gaseous SnH3(vinyl), name: trihydrido(vinyl)tin
functional: ωB97M-V//ωB97X-D3(BJ)
change in the cation's energy on relaxing from the neutral's geometry (the cation is rearranged): -2.50 eV

non-crystalline In–Ga–Zn oxide with [In]:[Ga]:[Zn] = 2:2:1, O atom (bonded to 2 In and 1 Ga; 3.98 Å from the defect) at interstitial H (charge -1; as a hydroxyl; nearest metals Ga at 2.5 Å, In at 2.7 Å, Ga at 3.2 Å, In at 3.2 Å and Ga at 3.5 Å)
functional: DFT-r2SCAN
remark: such values missed their lab check; a learned potential made the glass; it may ionize in a larger cell; metals trap two of the electrons, and in HSE06 such forms are almost never as stable as charge +1; includes a lasting rearrangement of the glass
quadrupole coupling C_Q of ¹⁷O: 5.33 MHz
field-gradient asymmetry η: 0.34

amorphous InGaZnO4, Ga atom (bonded to 5 O; to 4 O without the defect; 3.37 Å from the defect) at interstitial H (charge -1; as a hydroxyl; nearest metals Zn at 2.4 Å, Zn at 2.4 Å, Zn at 2.5 Å, In at 2.7 Å and Ga at 2.8 Å)
functional: HSE06 on r2SCAN geometries
remark: such values missed their lab check; a learned potential made the glass; metals trap two of the electrons, and in HSE06 such forms are almost never as stable as charge +1; includes a lasting rearrangement of the glass
quadrupole coupling C_Q of ⁷¹Ga: 21.7 MHz

t-ZrO2 (space group P42/nmc) with 6.25% Al on cation sites, 1.56% compensating V_O and 3.12% uncompensated V_O, each per O site, 0 GPa, Zr30Al2O61 quasirandom supercell, single configuration
functional: r2SCAN+rVV10
remark: not checked against measurements
theoretical band gap (counting any defect levels): 1.4 eV